Relaxed structures from a DFT study of Al on Y's site next to Ca on Y's site in Y2O3 (Ia-3)

They can include metastable forms, forms that only their symmetry keeps from distorting, and reference structures, such as a clean host or a free molecule. Many lattices were held, and may come from another functional. Learned potentials proposed many of the starting structures, and made any amorphous part.

A supercell with the defect (1 Al, 1 Ca, 48 O and 30 Y atoms, charge -1), relaxed in r2SCAN:
80
Lattice="0 10.6089 0 0 0 -10.6089 -10.6089 0 0" pbc="T T T"
Y -5.323 5.291 -10.603
O -3.797 3.916 -9.564
O -1.492 9.235 -9.585
O -6.78 1.352 -9.526
O -9.105 6.674 -9.543
O -6.333 9.105 -9.265
O -1.015 1.474 -9.247
O -9.616 3.827 -9.215
O -4.25 6.802 -9.224
O -3.927 1.024 -9.138
O -6.646 4.288 -9.07
O -1.375 6.351 -9.123
O -9.22 9.585 -9.101
Y -5.318 2.65 -8.305
Y -10.6 7.961 -8.314
Y -7.603 0.006 -7.967
Y -8.295 5.289 -7.972
Y -2.989 5.301 -7.961
Y -2.293 10.604 -7.969
Y -10.6 2.654 -7.618
Y -5.306 7.953 -7.617
O -9.222 1.025 -6.825
O -1.378 4.261 -6.782
O -6.697 6.379 -6.759
O -3.943 9.573 -6.784
O -4.255 3.808 -6.68
O -1.028 9.117 -6.676
O -6.331 1.489 -6.637
O -9.558 6.849 -6.643
O -9.109 3.945 -6.355
O -1.503 1.36 -6.34
O -3.81 6.683 -6.347
O -6.817 9.231 -6.348
Y -10.572 0.044 -5.259
Y -7.998 2.31 -5.302
Y -2.657 2.987 -5.295
Y -10.607 5.314 -5.288
Y -5.311 5.293 -5.307
Y -7.941 7.652 -5.253
Y -2.635 8.304 -5.303
Y -5.342 10.584 -5.282
O -3.868 1.361 -4.254
O -6.813 3.908 -4.264
O -1.496 6.69 -4.26
O -9.738 1.708 -4.149
O -1.082 3.836 -3.916
O -6.345 6.789 -3.925
O -4.263 9.104 -3.92
O -8.898 9.461 -3.909
O -3.955 4.237 -3.807
O -9.225 6.408 -3.8
O -1.357 9.571 -3.807
O -6.855 0.951 -3.694
Y -5.352 2.646 -2.981
Y -10.591 7.983 -2.934
Al -8.047 10.594 -2.663
Y -7.617 5.283 -2.63
Y -2.32 5.294 -2.646
Y -3.008 10.606 -2.649
Y -10.565 2.605 -2.367
Y -5.343 7.961 -2.309
O -9.256 4.232 -1.554
O -6.851 9.642 -1.623
O -1.368 1.028 -1.503
O -8.958 1.06 -1.466
O -3.956 6.369 -1.504
O -4.261 1.492 -1.389
O -6.285 3.865 -1.415
O -1.091 6.761 -1.397
O -9.733 8.869 -1.175
O -3.872 9.237 -1.052
O -1.493 3.904 -1.049
O -6.811 6.702 -1.047
Ca -7.944 2.936 -0.05
Y -10.552 10.566 -0.077
Y -5.353 0.036 -0.016
Y -2.63 2.294 -0.005
Y -10.589 5.269 -0.017
Y -2.656 7.61 -0.011
Y -7.994 8.292 -0.007

A supercell with the defect (1 Al, 1 Ca, 48 O and 30 Y atoms, charge -1), relaxed in HSE06:
80
Lattice="0 10.6089 0 0 0 -10.6089 -10.6089 0 0" pbc="T T T"
Y -5.321 5.291 -10.602
O -3.797 3.916 -9.561
O -1.492 9.233 -9.58
O -6.768 1.348 -9.522
O -9.108 6.672 -9.542
O -6.338 9.105 -9.263
O -1.021 1.474 -9.247
O -9.616 3.832 -9.21
O -4.247 6.8 -9.223
O -3.924 1.026 -9.14
O -6.64 4.289 -9.065
O -1.376 6.352 -9.124
O -9.221 9.583 -9.105
Y -5.315 2.65 -8.305
Y -10.601 7.961 -8.315
Y -7.602 0.005 -7.966
Y -8.297 5.288 -7.972
Y -2.991 5.301 -7.961
Y -2.289 10.605 -7.969
Y -10.6 2.656 -7.617
Y -5.305 7.953 -7.614
O -9.223 1.027 -6.825
O -1.379 4.261 -6.779
O -6.694 6.379 -6.754
O -3.942 9.572 -6.782
O -4.251 3.81 -6.678
O -1.032 9.12 -6.677
O -6.336 1.486 -6.637
O -9.555 6.848 -6.646
O -9.112 3.946 -6.357
O -1.504 1.364 -6.343
O -3.812 6.683 -6.348
O -6.812 9.231 -6.349
Y -10.578 0.052 -5.26
Y -8.003 2.309 -5.301
Y -2.655 2.993 -5.294
Y -10.607 5.317 -5.289
Y -5.309 5.293 -5.305
Y -7.935 7.644 -5.258
Y -2.634 8.307 -5.302
Y -5.341 10.585 -5.285
O -3.872 1.362 -4.252
O -6.809 3.907 -4.263
O -1.491 6.692 -4.259
O -9.75 1.715 -4.158
O -1.083 3.846 -3.917
O -6.344 6.786 -3.924
O -4.261 9.107 -3.92
O -8.906 9.463 -3.917
O -3.951 4.238 -3.809
O -9.222 6.412 -3.805
O -1.359 9.569 -3.808
O -6.859 0.956 -3.695
Y -5.349 2.65 -2.983
Y -10.59 7.983 -2.936
Al -8.052 10.591 -2.665
Y -7.613 5.284 -2.63
Y -2.313 5.295 -2.646
Y -3.013 10.606 -2.649
Y -10.565 2.606 -2.37
Y -5.34 7.959 -2.307
O -9.257 4.232 -1.557
O -6.856 9.633 -1.621
O -1.37 1.03 -1.503
O -8.971 1.056 -1.472
O -3.951 6.37 -1.499
O -4.262 1.487 -1.388
O -6.282 3.874 -1.42
O -1.091 6.756 -1.397
O -9.744 8.863 -1.17
O -3.875 9.235 -1.053
O -1.491 3.904 -1.049
O -6.807 6.702 -1.047
Y -10.559 10.557 -0.081
Y -5.348 0.034 -0.009
Y -2.629 2.292 -0.006
Ca -7.938 2.939 -0.049
Y -10.589 5.267 -0.016
Y -2.654 7.605 -0.01
Y -8 8.292 -0.008

A supercell with the defect (1 Al, 1 Ca, 48 O and 30 Y atoms, charge -1), relaxed in PBEsol:
80
Lattice="0 10.6089 0 0 0 -10.6089 -10.6089 0 0" pbc="T T T"
Y -5.323 5.29 -10.603
O -3.804 3.914 -9.561
O -1.485 9.231 -9.582
O -6.767 1.352 -9.518
O -9.116 6.676 -9.544
O -6.337 9.11 -9.262
O -1.023 1.471 -9.244
O -9.619 3.837 -9.208
O -4.249 6.795 -9.222
O -3.923 1.026 -9.143
O -6.648 4.287 -9.074
O -1.38 6.353 -9.128
O -9.219 9.581 -9.107
Y -5.316 2.65 -8.308
Y -10.603 7.96 -8.319
Y -7.597 0.005 -7.965
Y -8.305 5.289 -7.973
Y -2.998 5.301 -7.961
Y -2.286 10.605 -7.969
Y -10.602 2.656 -7.612
Y -5.305 7.954 -7.611
O -9.221 1.028 -6.82
O -1.383 4.26 -6.777
O -6.698 6.38 -6.755
O -3.939 9.571 -6.779
O -4.253 3.815 -6.68
O -1.033 9.124 -6.68
O -6.335 1.483 -6.638
O -9.557 6.839 -6.65
O -9.119 3.942 -6.356
O -6.805 9.228 -6.351
O -1.496 1.365 -6.341
O -3.818 6.685 -6.349
Y -10.576 0.049 -5.261
Y -7.999 2.307 -5.302
Y -2.657 2.995 -5.295
Y -5.311 5.294 -5.306
Y 0 5.316 -5.289
Y -7.938 7.641 -5.26
Y -2.635 8.31 -5.303
Y -5.34 10.585 -5.284
O -3.869 1.363 -4.252
O -6.805 3.907 -4.263
O -1.489 6.691 -4.258
O -9.73 1.698 -4.14
O -1.082 3.84 -3.917
O -6.348 6.784 -3.923
O -4.258 9.11 -3.919
O -8.91 9.448 -3.926
O -3.951 4.237 -3.813
O -9.223 6.41 -3.809
O -1.36 9.568 -3.813
O -6.85 0.956 -3.701
Y -5.348 2.648 -2.987
Y -10.59 7.982 -2.943
Al -8.064 10.592 -2.664
Y -7.612 5.283 -2.63
Y -2.312 5.296 -2.646
Y -3.014 10.606 -2.648
Y -10.566 2.607 -2.361
Y -5.34 7.96 -2.305
O -6.846 9.634 -1.615
O -1.371 1.031 -1.496
O -8.975 1.07 -1.454
O -9.255 4.232 -1.548
O -3.951 6.371 -1.497
O -4.26 1.485 -1.389
O -6.285 3.871 -1.421
O -1.092 6.762 -1.397
O -9.724 8.88 -1.186
O -1.49 3.905 -1.051
O -3.874 9.235 -1.054
O -6.804 6.701 -1.048
Y -10.557 10.561 -0.077
Y -5.349 0.034 -0.011
Y -2.631 2.288 -0.005
Ca -7.938 2.945 -0.043
Y -10.591 5.268 -0.016
Y -2.656 7.603 -0.01
Y -7.996 8.294 -0.007

A supercell with the defect (1 Al, 1 Ca, 48 O and 30 Y atoms, charge -1), relaxed in RPBE:
80
Lattice="0 10.6089 0 0 0 -10.6089 -10.6089 0 0" pbc="T T T"
Y -5.325 5.288 -10.603
O -3.791 3.918 -9.569
O -1.496 9.239 -9.59
O -6.785 1.349 -9.527
O -9.101 6.67 -9.549
O -6.329 9.097 -9.268
O -1.013 1.482 -9.249
O -9.619 3.815 -9.221
O -4.255 6.807 -9.227
O -3.929 1.018 -9.131
O -6.643 4.292 -9.061
O -1.373 6.346 -9.115
O -9.222 9.589 -9.095
Y -5.318 2.649 -8.304
Y -10.601 7.961 -8.314
Y -7.602 0.005 -7.965
Y -8.295 5.287 -7.973
Y -2.991 5.3 -7.962
Y -2.292 10.604 -7.968
Y -10.6 2.654 -7.618
Y -5.307 7.953 -7.618
O -9.224 1.019 -6.83
O -1.376 4.266 -6.79
O -6.697 6.375 -6.767
O -3.945 9.579 -6.791
O -4.259 3.8 -6.677
O -1.024 9.11 -6.674
O -6.326 1.497 -6.632
O -9.565 6.857 -6.64
O -9.105 3.947 -6.35
O -1.506 1.356 -6.333
O -3.806 6.68 -6.343
O -6.821 9.234 -6.344
Y -10.57 0.039 -5.26
Y -7.996 2.309 -5.301
Y -2.657 2.987 -5.295
Y -10.607 5.316 -5.289
Y -5.313 5.293 -5.308
Y -7.944 7.654 -5.253
Y -2.636 8.303 -5.304
Y -5.341 10.584 -5.281
O -3.856 1.358 -4.259
O -6.819 3.912 -4.269
O -1.502 6.685 -4.265
O -9.728 1.695 -4.136
O -1.077 3.829 -3.919
O -6.341 6.796 -3.928
O -4.264 9.096 -3.923
O -8.894 9.452 -3.928
O -3.957 4.242 -3.801
O -9.228 6.404 -3.795
O -1.355 9.572 -3.801
O -6.844 0.954 -3.691
Y -5.351 2.646 -2.982
Y -10.591 7.983 -2.936
Al -8.059 10.595 -2.661
Y -7.618 5.283 -2.63
Y -2.32 5.295 -2.646
Y -3.006 10.605 -2.649
Y -10.567 2.607 -2.365
Y -5.341 7.96 -2.309
O -9.261 4.238 -1.562
O -6.842 9.637 -1.624
O -1.364 1.025 -1.508
O -3.957 6.364 -1.509
O -8.949 1.078 -1.442
O -4.265 1.497 -1.386
O -6.285 3.854 -1.412
O -1.086 6.771 -1.394
O -9.723 8.884 -1.187
O -1.502 3.909 -1.043
O -6.816 6.695 -1.041
O -3.862 9.239 -1.047
Ca -7.95 2.926 -0.054
Y -10.549 10.572 -0.075
Y -5.353 0.036 -0.016
Y -2.631 2.293 -0.004
Y -10.59 5.267 -0.015
Y -2.656 7.611 -0.01
Y -7.992 8.292 -0.008
